Calculated properties

## orthorhombic Br3 Cd3 Cl1 F2 (space group Fmm2)
LAK results
remark: doubtful: it includes the strain energy of another functional's geometry
energy of mixing from Cd3F2Br4 and Cd3F2Cl4 in the I4/mmm structure: 0.886 meV/atom